RPBE ΔSCF on r2SCAN+rVV10 geometries predicts that a surface Rh atom (bonded to H and 9 Rh; 0.1 Å above the adsorbate-free surface's top heavy atom) beside intact adsorbed SiMe3(NHSiMe3) on bare Rh(111) (coverage 1.01 per nm²) (remark: its lab check passed, but had no case like this; at best metastable, as a reacted form is lower) has a Rh 3d5/2 core-electron binding energy (CEBE) from E_F on a scale anchored to one measured line of 306.86 eV and a ΔE_B(Rh 3d5/2) relative to the substrate line of -0.36 eV.